Computed values

formula  symmetry  functional  saturation magnetization [T]  degree of spin polarisation at the Fermi energy [%]
CoNi3Se4  No. 215  DFT-r2SCAN  0.12  56
AgZnCr4Se8  F-43m  DFT-r2SCAN  0.44  62
Cu3La2  No. 63  DFT-r2SCAN  0.027  -10
HfFe4B2  P42/mnm  DFT-r2SCAN  1.29  12
RuMn3Ca4Si4  No. 115  DFT-r2SCAN  0.13  -3
Eu2TlSe3  No. 71  r2SCAN+rVV10  0.89  86
GdBa2O4  No. 139  DFT-r2SCAN  0.54  100
Sn6Co4Zr  No. 121  DFT-r2SCAN  0.057  -14